Zr2NbSe2Te4 (P3m1) | LDA | near-Fermi-level density of states (DOS, window half-width ≈ 0.2 eV): 0.445 states/eV per atom
Ca1 I1 N1 Sr1 (P-3m1) | PET-OMat-S (machine-learned potential) | lowest zone-center optical phonon frequency (negative if imaginary): 44.67 cm-1
Ca2Au2Cu3 (C2/m), -1.2% uniaxial strain along [001] | r2SCAN | lattice parameter a: 10.04 angstrom | length of lattice vector b: 4.425 angstrom | lattice parameter c: 6.339 angstrom | crystal density: 8.396 g cm⁻³ | mean nearest-neighbour distance: 2.664 angstrom | min. Cu–1NN distance: 2.480 angstrom
Mo1 O12 W3 (I4mm) | mTASK | calculated bandgap energy: 1.09 eV